[PBEsol] ZnSiSbAs (I212121, orthorhombic): atomic volume = 24.1 Å^3/atom
[r2SCAN] La4Te2SeS (P2/m, monoclinic), point defect Cl(Se), on 1 of 4 sublattice sites: a = 7.609 Å, length of lattice vector b = 4.376 Å, lattice parameter c = 7.712 Å, average bond length at the dopant site (6 nearest neighbors) = 3.017 Å, lattice volume change on a per-atom basis = -0.690 %
[optB88-vdW] Ti3Ta3C4Si2 (P-3m1, trigonal), neutral point defect C(i), vs. pure elements, 48 atoms/cell (remark: doubtful: it includes the strain energy of another functional's geometry): defect formation energy = 0.44 eV
[PBEsol] Mn6Rh5Pd (Cmmm, orthorhombic), (010) surface plane, t_film = 12.7 Å: work function = 4.61 eV
[r2SCAN] AgAlSiTe4 (I-4, tetragonal), neutral point defect Te(i), vs. pure elements, 35 atoms/cell: defect formation energy = 2.21 eV
[r2SCAN] Hf5MnRh4 (P4/mmm, tetragonal), (110) surface plane, t_film = 6.8 Å (remark: doubtful): surface energy per unit area = 1.67 J m⁻²
[LDA] Zr4TiZn5 (P4/mmm), (110) surface, 9.2 Å film (remark: doubtful: it includes the strain energy of another functional's geometry): surface energy per unit area = 2.04 J m⁻²
[HSE06] Co3Ni2O8 (C2/m, monoclinic): magnetic moment = 0.38 μ_B/atom
[r2SCAN] Pd2Sn2Te7Se (P1, triclinic) (remark: doubtful: it includes the strain energy of another functional's geometry): mixing energy relative to PdSnSe4 and PdSnTe4 in the P21/c structure = 4.429 meV/atom
[r2SCAN] Hf4ZrC5 (I4/mmm, tetragonal), (110) surface plane, t_film = 4.6 Å: work function = 2.94 eV
[LDA] Cd3PbSSeTe2 (Fmmm, orthorhombic) (remark: doubtful: it includes the strain energy of another functional's geometry): mixing energy relative to Pb4SSeTe2 and Cd4SSeTe2 in the Pmmm structure = -15.01 meV/atom
[r2SCAN] L12 PdCu3, point defect Ir(Pd), on 1 of 8 sublattice sites: substitution energy = 0.90 eV
[r2SCAN] HfAsP (P4/nmm, tetragonal), (100) surface plane, t_film = 3.6 Å: electron affinity = 4.63 eV
[PBEsol] RaAg2SnS4 (I222, orthorhombic), (010) surface plane, t_film = 10.8 Å: electron affinity = 4.09 eV
[PBEsol] ZrNi6Si4 (P-6m2, hexagonal): E_form = -0.75 eV per atom
[r2SCAN] CSiGe2 (Pmn21): volumetric mass density = 4.734 g cm⁻³, average nearest-neighbor distance = 1.968 Å, a = 3.563 Å, length of lattice vector b = 5.098 Å, lattice parameter c = 7.158 Å, mean nearest-neighbor distance dNN(Si) = 1.882 Å